Calculated properties

ordered Hg0.25Cd0.75S0.25Te0.75 (No. 156) by Stillinger-Weber (force field) → mean atomic volume 31 Å³/atom
ordered PtS0.5Se1.5 (No. 8) by rVV10 → mean atomic volume 21 Å³/atom
Cu2CdTiS2Se2 (No. 42) by r2SCAN+rVV10 → mean atomic volume 21 Å³/atom
Ba2SeH2 (No. 164), at 8 GPa by MACE-MPA-0 (machine-learned potential) → mean atomic volume 23 Å³/atom